Computed values

| compound | symmetry | theory | mean distance from the Al site to its 6 nearest neighbours [Å] |
|---|---|---|---|
| YAlSi₂O₇ | C2, no. 5 | DFT-PBEsol | 1.937 |
| Y₃Al₄N₇ | C2/m, no. 12 | DFT-r2SCAN | 2.149 |
| Al₅InN₆ | P2/m, no. 10 | DFT-PBE | 2.077 |
| LiAlAs2O7 | C2 | DFT-PBEsol | 1.902 |
| YAl₂N₃ | C2/c, no. 15 | DFT-r2SCAN | 2.180 |
| YAlGa₆N₈ | C2/m, no. 12 | DFT-r2SCAN | 2.092 |
| Al₂TaNbSe₈ | C2/m, no. 12 | DFT (LDA) | 2.520 |